Calculated properties

* CuNd2S4 (space group No. 139): DFT (PBEsol) (remark: doubtful) mean density of states in a window of roughly ±0.2 eV centred on E_F 0.882 states/eV per atom, spin polarisation of the electronic states near the Fermi level 76.99 %